Simulation summary

TDDFT on the F centre (PBE0, in an embedded cluster) run on Mg4TeS3 (Pm-3m) finished: mean energy of the F centre's absorption band by TDDFT = 3.31 eV, photon energy of the lowest part of the F centre's band by TDDFT = 3.31 eV, splitting of the F centre's band by TDDFT = 0.00 eV
r2SCAN+rVV10 run on V5B6 (Cmmm) finished: magnetic moment = 0.00 μB/atom
r2SCAN+rVV10 run on La3As2Se (Immm) finished: shear modulus = 43 GPa, Young's modulus = 109 GPa
r2SCAN+rVV10 run on AgGeAsSe (R3m) finished: formation energy = -0.06 eV/atom
HSE06 run on Cu2ZnGeTe2S2 (C2) finished: calculated least direct gap = 1.07 eV
r2SCANh run on Sr7Mg16CuP16 (Cm) finished: volume = 22.9 Å³/atom
HSE06 run on InNbO3 (C2/m) finished: volume = 17.4 Å³/atom
HSE06 run on Ca2MgSi2O7 (P-42_1m) finished: calculated least direct gap = 6.77 eV
r2SCAN+U run on Ga4V2O9(10-10) surface (P-3c1) finished: surface energy = 1.55 J/m2
r2SCAN+rVV10 run on L21 MgNi2Sb finished: density = 7.75 g/cm³, energy above competing phases = 116 meV/atom, cohesive energy = 3.82 eV/atom, states at Fermi level = 0.38 per eV per atom
r2SCAN run on CaSn4Te5 (I4/m) finished: density = 5.86 g/cm³, cohesive energy = 3.21 eV/atom
a fit to the RPA's screening (on r2SCAN's bands) run on SrIn2S4 (Imma) finished: inverse range of the screening = 1.21 Å⁻¹
r2SCAN run on La3SnN (Pm-3m) finished: shear modulus = 44 GPa, Young's modulus = 111 GPa
r2SCAN+rVV10, against HSE06's band edges run on Ag2ZrTe3 (C2/m), interstitial H finished: defect's deepest level, from the nearer band edge = 0.32 eV, defect's donor level, below the conduction-band bottom = 0.57 eV, defect's acceptor level, above the valence-band top = 0.32 eV, formation energy of interstitial H⁺ at the valence-band top = 1.32 eV
r2SCAN+U run on Rb2O2 (Immm), no spin finished: density = 3.81 g/cm³ [lab value: Rb2O2 (Immm): density = 3.65 g/cm³ (273 K)]
band alignment in G0W0 (on r2SCAN's bands) run on CdGa4As4S (R3m), (01-120) surface finished: ionisation energy by G0W0 = 5.84 eV, electron affinity by G0W0 = 4.64 eV, margin for making hydrogen at pH 7 by G0W0 = -0.62 eV, margin for making oxygen at pH 7 by G0W0 = 0.59 eV, limiting margin for splitting neutral water by G0W0 at the most stable face = -0.62 eV
a hydrogen-like model (on r2SCAN+rVV10's band mass) run on Ag3InGa2Se6 (I-4), Mg replacing Ag (remark: a hydrogen-like estimate) finished: defect's donor level, below the conduction-band bottom = 0.01 eV, defect's deepest level, from the nearer band edge = 0.01 eV
r2SCAN run on Ni3Pt2 (P-1) finished: formation energy = -0.08 eV/atom
HSE06 run on AgCdGaTe3 (I-42d) finished: calculated band gap = 1.20 eV
r2SCAN run on LaPdCd(11-20) surface (P-62m) finished: surface energy = 1.01 J/m2
HSE06 run on KAg3Mn(CN)6 (P312) finished: calculated band gap = 3.24 eV
r2SCAN run on Cu2MgSiSe2S2(100) surface (C2) finished: surface energy = 0.37 J/m2
G0W0@r2SCAN (with r2SCAN's spin-orbit coupling added) run on Au2S (Pn-3m) finished: calculated least direct gap by G0W0 with spin-orbit coupling = 2.88 eV, calculated excess of the least direct gap over the band gap by G0W0 with spin-orbit coupling = 0.00 eV
r2SCAN+rVV10 run on Ag2CdSiTeSe3 (Cm), (010) surface (remark: on (010), with the saddle 0.62 eV below the gas) finished: barrier to splitting gaseous H2S in the try's functional = 0.00 eV